{"compound": "Ti29TaN31", "space_group": "P3m1, #156", "method": "r²SCAN", "remark": "the magnetic order is undecided", "largest atomic moment [μB]": 0.13, "magnetisation [T]": 0.00, "size of the spin polarisation at Fermi level [%]": 3}
{"compound": "UPtSn", "space_group": "F-43m, #216", "method": "r2SCAN+rVV10", "largest atomic moment [μB]": 1.99, "magnetisation [T]": 0.00, "lead of parallel spins over the best other order [meV per magnetic atom]": -40}
{"compound": "PdCr2O6", "space_group": "Cmmm, #65", "method": "r²SCAN", "remark": "the magnetic order is undecided", "largest atomic moment [μB]": 1.84, "magnetisation [T]": 0.27, "size of the spin polarisation at Fermi level [%]": 99, "lead of parallel spins over the best other order [meV per magnetic atom]": -1.5}
{"compound": "CdTi9S16", "space_group": "P-3m1", "method": "r²SCAN", "remark": "the magnetic order is undecided", "largest atomic moment [μB]": 0.09, "magnetisation [T]": 0.02, "size of the spin polarisation at Fermi level [%]": 11, "lead of parallel spins over the best other order [meV per magnetic atom]": 0.5}
{"compound": "Mn9Fe11Ge12", "space_group": "P-62m, #189", "method": "r²SCAN", "largest atomic moment [μB]": 3.45, "magnetisation [T]": 1.51, "size of the spin polarisation at Fermi level [%]": 32, "lead of parallel spins over the best other order [meV per magnetic atom]": 51}
{"compound": "Cs3KCo2W2N7", "space_group": "Cmcm, #63", "method": "r²SCAN", "remark": "the magnetic order is undecided", "largest atomic moment [μB]": 2.17, "magnetisation [T]": 0.00, "size of the spin polarisation at Fermi level [%]": 0.00}
{"compound": "Mn(H2PO4)2", "space_group": "C2/c, #15", "method": "r2SCAN+U+rVV10", "largest atomic moment [μB]": 4.32, "magnetisation [T]": 0.00, "lead of parallel spins over the best other order [meV per magnetic atom]": -3}
{"compound": "Zr7Sn16TcO48", "space_group": "P-31m, #162", "method": "r²SCAN", "remark": "the magnetic order is undecided", "largest atomic moment [μB]": 1.82, "magnetisation [T]": 0.04, "lead of parallel spins over the best other order [meV per magnetic atom]": 0.0}